Computed values

Q: What does TASK on r2SCAN+rVV10 geometries give for Cl-doped 2H-WS₂ (P63/mmc) with 1% of S sites substituted (3.7×10²⁰ cm⁻³) (layered bulk, q = 0 dopants in a periodic supercell, cell fixed at the host r2SCAN+rVV10 lattice, dopant site m, spin-orbit coupling not included) (remark: not checked against measurements; another form is close in energy, and other methods may prefer it)?
A: The chlorine character of the conduction band edge is 1.9 % and the CBM spin splitting (minority − majority) is 0.006 eV.